Calculated properties

With HSE06 hybrid DFT, we obtain for WCo$_{2}$ (Cmcm) a density of electronic states g(E) within roughly 0.2 eV on either side of the Fermi level of 0.677 states/eV per atom. With MACE-MPA-0 (machine-learned potential), we obtain for Pd3Cu2Ge (Cmmm) a frequency of the lowest Γ-point optical mode (negative values denote imaginary frequencies) of 83.93 cm-1. Calculations on LiLuPtSn (F$\bar{4}$3m) with r2SCAN meta-GGA (remark: doubtful) yield a m$_{e}$* of 1.04 m₀. Calculations on Rh$_{4}$Ni (I4/m) (at a pressure of 5 GPa) with DFT (PBEsol) (remark: without LO-TO splitting) yield a highest phonon wavenumber at q = 0 (without LO–TO splitting) of 249 cm-1.